Calculated properties

Formula & Space group & Case & lab value & Theory & Remark & Total magnetic moment per atom [μB per atom] \\
\hline
tetragonal Fe₂Pt₃Ni₃ & P4mm, #99 & (001) plane strained biaxially by +2% & - & DFT-PBEsol & - & 1.1 \\
cubic CoFe₂O₄ & Fd-3m, #227 & under 10 GPa & CoFe2O4 (spinel, Fd-3m) at ambient pressure: saturation moment per atom = 0.529 μB & DFT (LDA) & - & 0.7 \\
tetragonal MnO₂ & P4₂nm, #102 & (001) plane strained biaxially by +1.5% & - & PBEsol+U & - & 0.0 \\
cubic Cr₆Co₇Ga₁₆ & Fm-3m, #225 & - & - & DFT-PBE & - & 0.6 \\
FeCo3PdNi3 & P-4m2 & +2.4% uniaxial strain along [001] & - & r2SCAN+rVV10 & - & 1.3 \\
orthorhombic W₂Ni₃Co₃ & Amm2, #38 & using the W₂Rh₃Co₃ cell parameters & - & DFT-PBE & - & 0.1 \\
trigonal ZrCrN₂ & P-3m1, #164 & using the ZrMoN₂ cell parameters & - & DFT-PBE & - & 0.6 \\
trigonal Ba₂SiVS₆ & P-3m1, #164 & using the Ba₂TiVS₆ cell parameters & - & DFT-PBEsol & - & 0.1 \\
hexagonal MoReS₄ & P-6m2, #187 & under 1 GPa & - & DFT-PBE & - & 0.1 \\
orthorhombic CoPtPdAg & Pmmm, #47 & - & - & DFT-PBEsol & - & 0.7 \\
orthorhombic Nd₂CoO₄ & Fmmm, #69 & - & - & DFT-HSE06 & not the ground state & 0.0 \\
hexagonal WVS₄ & P-6m2, #187 & - & - & DFT-HSE06 & - & 0.2 \\
orthorhombic W₂Ir₃Co₃ & Amm2, #38 & - & - & DFT-PBE & - & 0.2 \\
monoclinic CaNiSi₂O₆ & C2/c, #15 & - & - & HSEsol & - & 0.2 \\
cubic CeTe & Fm-3m, #225 & (001) plane strained biaxially by -1.5% & - & DFT-PBEsol & - & 0.4 \\
tetragonal Ca₃MnReS₇ & I4mm, #107 & - & - & revPBE & doubtful & 0.3 \\
hexagonal FeWN₂ & P-6m2, #187 & applied [11-20]–[0001] shear of +0.75% & - & DFT-PBEsol & - & 0.0 \\
La2VCrO6 & P21/c & - & - & PBE+U & - & 0.1 \\
Fe2OF3 & Cmcm & +1% biaxial strain in the (001) plane, other dimensions held & - & DFT-PBE & not the ground state & 1.5 \\
CoNiB & Fmmm & - & - & DFT-PBEsol & - & 0.2 \\
tetragonal Co₅Pt₃Ni₂ & P4/mmm, #123 & - & - & AM05 & - & 1.1 \\
monoclinic Na₂NiTiO₄ & P2/m, #10 & (100) plane strained biaxially by -0.75% & - & DFT-PBE & - & 0.2 \\
rhombohedral BiFeO₃ & R3c, #161 & - & BiFeO3 (perovskite): saturation moment per atom = 0.01 μB (in a saturating field, 5 K, weak ferromagnetism of canted antiferromagnet, epitaxial film, SQUID magnetometry) & DFT (LDA) & not the ground state & 0.6 \\
Fe2Co2N & P4/mmm & +1.6% biaxial strain in the (001) plane & - & DFT-PBE & - & 1.6 \\